Computed values

Ni3Sn (10-10) [No. 194], slab: large; RPBE; E_ads(H) from RPBE: -0.42 eV; E_ads(Cl) from RPBE: -0.57 eV; RPBE adsorption energy of H relative to that of Cl: 0.15 eV